hexagonal La2O3, chlorine interstitial (Cl_i) by r2SCAN (remark: the spin is unsure; a lower state may be missing) → unpaired electrons (charge -1) 0.0